First-principles data

| crystal | space group | theory | result |
|---|---|---|---|
| Tl3Zn2MnF9 | P-3m1 | r2SCAN+U | number of electrons in occupied 3d states per Mn atom 5.1; Mn 3d-band center vs. VBM (occupied states) -1.75 eV; number of electrons in occupied 2p states per F atom 5.7; F 2p-band center vs. VBM (occupied states) -3.94 eV |
| Tm3Ni6Ga2 | Im-3m | r2SCAN | average QTAIM charge of Tm 1.34 e; average QTAIM charge of Ni -0.57 e; average QTAIM charge of Ga -0.29 e |